DFT results

| compound | case | method | remark | result |
|---|---|---|---|---|
| amorphous Al2O3 with 7.2 OH per nm² | reaction [C6H5S]* + MoCl5 → Cl* + [C6H5S]MoCl4 at a full inhibitor layer of benzenethiol (bound by PhSH + OH* → C6H5S* + H2O; 2.7 per nm²), less one molecule per cell,, 1.11 nm² cell, gas at 10 Pa | transition-state theory on r2SCAN+rVV10 | not checked against measurements; an unconfirmed saddle; one patch of a glass that a learned potential made; the slab has a lower form; with estimated vibrations | log10 of the net rate per site in s⁻¹, ignoring competing reactions (250 °C) 4.1; log10 of the net rate per site in s⁻¹, ignoring competing reactions (400 °C) 4.1; log10 of the net rate per site in s⁻¹, ignoring competing reactions (550 °C) 3.6 |
| low-density amorphous InGaZnO4 (4.75 g/cm³) | O atom (of a hydroxyl; neighbours Ga at 1.89 Å (which has 4 O), Zn at 2.02 Å (4 O); H at 0.966 Å; 0.97 Å from the defect) at an O vacancy holding two H (charge +2; as one H on metal and a hydroxyl; the missing O was bonded to 2 In and 1 Zn; nearest metals In at 2.0 Å, Zn at 2.5 Å, Zn at 2.8 Å, Zn at 3.7 Å and Ga at 4.0 Å) | DFT (r2SCAN) | not checked against measurements; a learned potential made the glass; includes a lasting rearrangement of the glass; without the cell's charged background, about 0.2 eV higher per unit of positive charge; with the core hole its sign may differ | initial-state O 1s binding-energy shift (relative to its element's mean in the defect-free film) 1.05 eV; initial-state O 1s binding-energy shift (relative to the same atom without the defect) 0.40 eV |